## trigonal CaMg$_{2}$PBi (11$\bar{2}$0) surface (space group P3m1), 6.7 Å thin film
PBEsol results
calculated smallest valence-to-conduction band gap at the same k-point: 0.672 eV

## rhombohedral Cd$_{5}$S$_{4}$Se (space group R$\bar{3}$m)
HSE06 results
calculated smallest valence-to-conduction band gap at the same k-point: 1.168 eV

## tetragonal Ag$_{2}$InBS$_{4}$ (space group I$\bar{4}$)
HSE06 results
calculated smallest valence-to-conduction band gap at the same k-point: 2.409 eV
hole effective mass (harmonic mean over directions): 0.760 m₀

## Hf2TiO6 (space group P42/mnm), (001) surface, 9.4 Å film
GW (G0W0@r2SCAN) results
calculated smallest valence-to-conduction band gap at the same k-point: 5.304 eV

## celestine (SrSO4) (space group Pnma)
HSEsol results
calculated smallest valence-to-conduction band gap at the same k-point: 7.949 eV

## rhombohedral In$_{2}$O$_{3}$ (space group R$\bar{3}$)
HSE03 results
calculated smallest valence-to-conduction band gap at the same k-point: 2.556 eV
experimental value: In2O3 (Ia-3): band gap = 2.7 eV

## BaZnP, (010) slab, slab thickness of about 12 Å, indexed in the ordered cell, Zn atoms nearest the surface replaced with Cu
HSE06 results
calculated smallest valence-to-conduction band gap at the same k-point: 0.965 eV

## Ti2TeSe6 (space group C2/m), sheet, 2 layers
HSE12 results
calculated smallest valence-to-conduction band gap at the same k-point: 0.897 eV